DFT results

Formula & Space group & System & Theory & Result & expt. \\
\hline
intermetallic NaHoIn$_{6}$ & P4/mmm, #123 & - & r²SCAN & density ρ 7.34 g cm⁻³; total density of states (TDOS) at E$_{F}$ 0.378 per eV per atom & - \\
NaN3 & P-6m2 & - & r²SCAN & density ρ 1.88 g cm⁻³; energy relative to the most stable decomposition products 30 meV per atom; E$_{coh}$ per atom 3.96 eV per atom & NaN3 (F5_1, trigonal, R-3m): density = 1.846 g/cm³ \\
SnHg$_{2}$Cl$_{6}$ & C2/m, #12 & - & r²SCAN+rVV10 & density ρ 4.64 g cm⁻³; E$_{coh}$ per atom 2.40 eV per atom & - \\
Sc$_{2}$Sr$_{3}$O$_{5}$I$_{2}$ & Cmmm, #65 & - & r²SCAN+rVV10 & density ρ 4.65 g cm⁻³; energy relative to the most stable decomposition products 11 meV per atom; E$_{coh}$ per atom 5.79 eV per atom & - \\
Mg$_{2}$LiSi & Fm$\bar{3}$m, #225 & - & r²SCAN & density ρ 1.96 g cm⁻³; energy relative to the most stable decomposition products 190 meV per atom; E$_{coh}$ per atom 2.44 eV per atom; total density of states (TDOS) at E$_{F}$ 0.46 per eV per atom & - \\
ZrBr$_{2}$ & C2/m, #12 & - & r²SCAN+rVV10 & density ρ 5.36 g cm⁻³; energy relative to the most stable decomposition products 13 meV per atom; E$_{coh}$ per atom 4.48 eV per atom & ZrBr2 (phase not stated): density = 5 g/cm³ \\
Au$_{4}$Y$_{3}$Ca & Im$\bar{3}$m, #229 & - & PBE & density ρ 9.67 g cm⁻³; energy relative to the most stable decomposition products 25 meV per atom; E$_{coh}$ per atom 4.19 eV per atom; total density of states (TDOS) at E$_{F}$ 0.65 per eV per atom & - \\
SnZnK$_{7}$Rb & Pbcm, #57 & - & r²SCAN & density ρ 1.45 g cm⁻³; E$_{coh}$ per atom 1.22 eV per atom & - \\
BaPtV$_{2}$O$_{8}$ (barium platinum vanadium oxide) & C2/m, #12 & - & r²SCAN & density ρ 5.14 g cm⁻³; energy relative to the most stable decomposition products -2 meV per atom; E$_{coh}$ per atom 5.61 eV per atom & - \\
Ta$_{2}$MgK$_{2}$O$_{7}$ & R$\bar{3}$m, #166 & - & r²SCAN & density ρ 4.12 g cm⁻³; energy relative to the most stable decomposition products 217 meV per atom; E$_{coh}$ per atom 5.99 eV per atom & - \\
IrSCl & Pmmn, #59 & - & r²SCAN+rVV10 & density ρ 7.28 g cm⁻³; energy relative to the most stable decomposition products 17 meV per atom; E$_{coh}$ per atom 4.61 eV per atom & - \\
MgZnGa & Pnma & - & r²SCAN & density ρ 5.06 g cm⁻³; energy relative to the most stable decomposition products 25 meV per atom; E$_{coh}$ per atom 2.14 eV per atom; total density of states (TDOS) at E$_{F}$ 0.25 per eV per atom & - \\
SrSiH & Cmcm, #63 & - & r²SCAN & density ρ 3.22 g cm⁻³; energy relative to the most stable decomposition products 64 meV per atom; total density of states (TDOS) at E$_{F}$ 0.23 per eV per atom & - \\
BaLiSb & P6$_{3}$/mmc, #194 & - & r²SCAN & density ρ 4.58 g cm⁻³; energy relative to the most stable decomposition products -67 meV per atom; E$_{coh}$ per atom 3.20 eV per atom & - \\
Pb$_{15}$Hg$_{26}$Se$_{11}$ & P4/mmm, #123 & - & r²SCAN & density ρ 10.59 g cm⁻³; energy relative to the most stable decomposition products 23 meV per atom; E$_{coh}$ per atom 1.84 eV per atom; total density of states (TDOS) at E$_{F}$ 0.24 per eV per atom & - \\
Zn$_{12}$Cd & I4/mmm, #139 & - & r²SCAN & density ρ 7.49 g cm⁻³; energy relative to the most stable decomposition products 68 meV per atom; E$_{coh}$ per atom 1.37 eV per atom; total density of states (TDOS) at E$_{F}$ 0.29 per eV per atom & - \\
Na2PtH2 & Immm & - & r²SCAN & density ρ 5.85 g cm⁻³; energy relative to the most stable decomposition products 9 meV per atom; E$_{coh}$ per atom 2.87 eV per atom; total density of states (TDOS) at E$_{F}$ 0.10 per eV per atom & - \\
RhSrH$_{2}$ & P4/mmm, #123 & - & r²SCAN & density ρ 6.12 g cm⁻³; energy relative to the most stable decomposition products 28 meV per atom; E$_{coh}$ per atom 3.53 eV per atom; total density of states (TDOS) at E$_{F}$ 0.21 per eV per atom & - \\
BeHgLi$_{2}$F$_{6}$ & C2, #5 & - & r²SCAN & density ρ 4.19 g cm⁻³; energy relative to the most stable decomposition products 58 meV per atom; E$_{coh}$ per atom 4.03 eV per atom & - \\
SnRh$_{2}$ & Pnma, #62 & - & r²SCAN & density ρ 11.42 g cm⁻³; energy relative to the most stable decomposition products -12 meV per atom; E$_{coh}$ per atom 5.09 eV per atom; total density of states (TDOS) at E$_{F}$ 0.55 per eV per atom & - \\
ZrNaSe$_{2}$ & R$\bar{3}$m, #166 & - & r²SCAN+rVV10 & density ρ 5.09 g cm⁻³; energy relative to the most stable decomposition products 15 meV per atom; E$_{coh}$ per atom 4.67 eV per atom; total density of states (TDOS) at E$_{F}$ 0.41 per eV per atom & - \\
antifluorite PtK$_{2}$Cl$_{6}$ & - & - & r²SCAN & density ρ 3.43 g cm⁻³; energy relative to the most stable decomposition products -140 meV per atom; E$_{coh}$ per atom 3.15 eV per atom & density = 3.5 g/cm³ \\
BeCo$_{3}$HfB & P$\bar{6}$m2, #187 & - & r²SCAN & density ρ 9.87 g cm⁻³; energy relative to the most stable decomposition products 65 meV per atom; E$_{coh}$ per atom 5.44 eV per atom; total density of states (TDOS) at E$_{F}$ 0.44 per eV per atom & - \\
IrCaSb & F$\bar{4}$3m, #216 & - & PBEsol & density ρ 8.65 g cm⁻³; total density of states (TDOS) at E$_{F}$ 0.92 per eV per atom & - \\
Cs2HgCl4 & P21/c & - & r²SCAN & density ρ 3.97 g cm⁻³; energy relative to the most stable decomposition products 9 meV per atom; E$_{coh}$ per atom 2.68 eV per atom & - \\
WCa$_{3}$O$_{6}$ & R3, #146 & - & PBEsol & density ρ 5.05 g cm⁻³ & - \\
ZrAsBr & Pmmn, #59 & - & r²SCAN+D4 & density ρ 5.01 g cm⁻³; energy relative to the most stable decomposition products 110 meV per atom & - \\
Cu$_{2}$SrGeSe$_{4}$ & Ama2, #40 & - & r²SCAN & density ρ 5.24 g cm⁻³; energy relative to the most stable decomposition products 12 meV per atom; E$_{coh}$ per atom 3.76 eV per atom & density = 5.279 g/cm³ (orthorhombic, single crystal, from X-ray cell) \\
NbSe$_{2}$Cl$_{2}$ & C2/m, #12 & - & optB86b-vdW & density ρ 4.59 g cm⁻³; energy relative to the most stable decomposition products -4 meV per atom & - \\
GaZn$_{3}$Lu & I4mm, #107 & nonmagnetic calculation & r²SCAN & density ρ 8.52 g cm⁻³; E$_{coh}$ per atom 2.69 eV per atom; total density of states (TDOS) at E$_{F}$ 0.31 per eV per atom & - \\
VO$_{4}$Cl & Cmc2$_{1}$, #36 & - & r²SCAN+rVV10 & density ρ 3.06 g cm⁻³; energy relative to the most stable decomposition products 237 meV per atom; E$_{coh}$ per atom 4.21 eV per atom & - \\
BiTl$_{2}$F$_{7}$ & Cm, #8 & - & r²SCAN & density ρ 7.35 g cm⁻³; energy relative to the most stable decomposition products 13 meV per atom; E$_{coh}$ per atom 3.50 eV per atom & - \\